DFT results

RuAl (ruthenium aluminide) (Pm-3m, no. 221), Ru vacancy at the (112) antiphase boundary, 1/2[11-1] shift, after a sideways translation away from the ideal geometry / PBEsol on r2SCAN geometries (remark: not checked against measurements; may be too low, as whole planes slid) / ΔE_seg (site adjacent to the fault plane, nearest position, negative = segregation favored): -0.117 eV
Ta (tantalum metal) (Im-3m, no. 229), B interstitial at the (112) coherent twin boundary, translated along the interface relative to the ideal geometry / RPBE on r2SCAN geometries (remark: not checked against measurements; may be too low, as whole planes slid; may not be converged with the cell's size) / E_seg at the most favorable fault site, negative for attraction to the fault: -0.534 eV